First-principles data

Calculations on acid hydrolysis of the Si–O bond in the SiO2 cluster model Si(OSiH3)F2-OSiH3 by aqueous H3O⁺ (no added explicit waters, c(etchant) = 1 mol dm⁻³, via an associative pathway) with r2SCAN-D4/SMD//B3LYP-D4 (remark: this method missed its lab check; with so few waters the separated reactants lie too high, so the etchant seems too reactive) yield a G_rel of the Si–O bond-forming, H-transfer transition state TS1 (25 °C, zero at separated reactants) of 105.9 kJ mol⁻¹, a G_rel of the intermediate (adduct, 25 °C, separated reactants as reference) of 71.3 kJ mol⁻¹, a free energy of the second transition state (Si–O bond breaking and hydrogen transfer) with respect to the isolated reactants at 25 °C of 99.1 kJ mol⁻¹ and a Gibbs free energy change from the separated reactants to the product complex at 25 °C of 49.1 kJ mol⁻¹.